First-principles data

DFT-r2SCAN predicts that the C_i defect in diamond (C) (charge +1, D2 but nearly D2d symmetry) has a bond length C-C (the shortest at the defect) of 1.280 Å and a net spin moment of 1 μB.
HSE06 at r2SCAN's lattice gives C on Si's site next to Mg on Si's site in 4H-SiC (P63mc) (4H polytype, charge +1, Cs symmetry) (remark: the ground state's spin is unsure) a bond length C-C (the shortest at the defect) of 1.421 Å.